DFT results

According to r²SCAN+rVV10, CF4 adsorbed on hydroxylated anatase TiO2(001), with 4.7 terminal OH per nm² (coverage 0.78 per nm², intact) (remark: the real surface's reconstruction is left out) has a substrate deformation energy E_def,sub of 0.00 eV, an E_def(adsorbate) of 0.00 eV, an adsorbate-surface interaction energy E_int at the adsorbed geometry of -0.28 eV, a non-local van der Waals contribution to the adsorption energy of -0.17 eV, a zero-point energy change upon adsorption (ΔZPE) of 0.01 eV and a highest harmonic wavenumber of the adsorbate of 1252 cm⁻¹. According to r²SCAN+rVV10, Al(NEt2)3 adsorbed on hydroxylated α-Al2O3(0001), with 15.3 bridging OH per nm² (non-dissociative adsorption, θ = 0.73 nm⁻²) (remark: a bond of the surface opens) has a substrate deformation energy E_def,sub of 0.99 eV, an E_def(adsorbate) of 1.60 eV, an adsorbate-surface interaction energy E_int at the adsorbed geometry of -4.31 eV and a non-local van der Waals contribution to the adsorption energy of -1.01 eV. According to r²SCAN+rVV10, H2 adsorbed on a free monolayer of WSe2 (coverage 0.66 per nm², intact) has a substrate deformation energy E_def,sub of 0.00 eV, an E_def(adsorbate) of 0.00 eV, an adsorbate-surface interaction energy E_int at the adsorbed geometry of -0.03 eV, a non-local van der Waals contribution to the adsorption energy of -0.03 eV, a zero-point energy change upon adsorption (ΔZPE) of 0.02 eV and a highest harmonic wavenumber of the adsorbate of 4403 cm⁻¹. According to r²SCAN+rVV10, SiMe3Cl adsorbed on α-cristobalite SiO2(101) with 2.4 OSiMe3 and 2.4 OH per nm² (non-dissociative adsorption, θ = 0.61 nm⁻²) (remark: one of several forms of this termination) has a substrate deformation energy E_def,sub of 0.08 eV, an E_def(adsorbate) of 0.01 eV, an adsorbate-surface interaction energy E_int at the adsorbed geometry of -0.49 eV and a non-local van der Waals contribution to the adsorption energy of -0.39 eV. According to r²SCAN+rVV10, SiCl4 adsorbed on Ge(100)-(2×1), with one OH and one H on each dimer, and every OH on the same side of the row (coverage 0.78 per nm², intact) (remark: at best metastable, as a reacted form is lower in r2SCAN+rVV10) has a substrate deformation energy E_def,sub of 0.63 eV, an E_def(adsorbate) of 2.67 eV, an adsorbate-surface interaction energy E_int at the adsorbed geometry of -3.81 eV, a non-local van der Waals contribution to the adsorption energy of -0.43 eV, a zero-point energy change upon adsorption (ΔZPE) of 0.02 eV and a highest harmonic wavenumber of the adsorbate of 708 cm⁻¹. At the r²SCAN+rVV10 level, β-phase Si3N4(0001) with 6.0 NH2 and 6.0 NH per square nanometre and SiHCl3 adsorbed on it (non-dissociative adsorption, θ = 0.67 nm⁻²) shows a substrate deformation energy E_def,sub of 0.03 eV, an E_def(adsorbate) of 0.04 eV, an adsorbate-surface interaction energy E_int at the adsorbed geometry of -0.70 eV, a non-local van der Waals contribution to the adsorption energy of -0.35 eV, a zero-point energy change upon adsorption (ΔZPE) of 0.02 eV and a highest harmonic wavenumber of the adsorbate of 2402 cm⁻¹. According to r²SCAN+rVV10, SiMe3Cl adsorbed on GaN(0001), with OH on three in four of the top Ga atoms and H2O on the rest (non-dissociative adsorption, θ = 0.95 nm⁻²) (remark: the slab has an unscreened polarization field; the surface is metastable, as it has a lower form; at best metastable, as a reacted form is lower in r2SCAN+rVV10) has a substrate deformation energy E_def,sub of 0.03 eV, an E_def(adsorbate) of 0.01 eV, an adsorbate-surface interaction energy E_int at the adsorbed geometry of -0.49 eV and a non-local van der Waals contribution to the adsorption energy of -0.27 eV. At the r²SCAN+rVV10 level, atomic H adsorbed on bare monoclinic HfO2(-111) (coverage 0.76 per nm²) shows a substrate deformation energy E_def,sub of 1.88 eV, an adsorbate-surface interaction energy E_int at the adsorbed geometry of -3.16 eV, a non-local van der Waals contribution to the adsorption energy of -0.07 eV, a zero-point energy change upon adsorption (ΔZPE) of 0.30 eV and a highest harmonic wavenumber of the adsorbate of 3704 cm⁻¹. According to r²SCAN+rVV10, W(CO)6 bound to hydroxylated monoclinic ZrO2(-111), areal density of bridging OH 4.5/nm² (non-dissociative adsorption, θ = 0.75 nm⁻²) has a substrate deformation energy E_def,sub of 0.03 eV, an E_def(adsorbate) of 0.03 eV, an adsorbate-surface interaction energy E_int at the adsorbed geometry of -0.79 eV and a non-local van der Waals contribution to the adsorption energy of -0.44 eV. At the r²SCAN+rVV10 level, SiH2(NHtBu)2 adsorbed on bare Co(0001) (coverage 0.68 per nm², intact) (remark: at best metastable, as a reacted form is lower in r2SCAN+rVV10) shows a substrate deformation energy E_def,sub of 0.17 eV, an E_def(adsorbate) of 1.85 eV, an adsorbate-surface interaction energy E_int at the adsorbed geometry of -4.97 eV and a non-local van der Waals contribution to the adsorption energy of -0.93 eV. According to r²SCAN+rVV10, NH2 adsorbed on bare W(110) (coverage 0.88 per nm², intact) (remark: at best metastable, as a reacted form is lower in r2SCAN+rVV10) has a substrate deformation energy E_def,sub of 0.15 eV, an E_def(adsorbate) of 0.03 eV, an adsorbate-surface interaction energy E_int at the adsorbed geometry of -4.09 eV, a non-local van der Waals contribution to the adsorption energy of -0.17 eV, a zero-point energy change upon adsorption (ΔZPE) of 0.20 eV and a highest harmonic wavenumber of the adsorbate of 3515 cm⁻¹. According to r²SCAN+rVV10, adsorbed SF6 on clean RuAl(110) (non-dissociative adsorption, θ = 1.00 nm⁻²) (remark: at best metastable, as a reacted form is lower in r2SCAN+rVV10) has a substrate deformation energy E_def,sub of 0.00 eV, an E_def(adsorbate) of 0.00 eV, an adsorbate-surface interaction energy E_int at the adsorbed geometry of -0.28 eV and a non-local van der Waals contribution to the adsorption energy of -0.22 eV.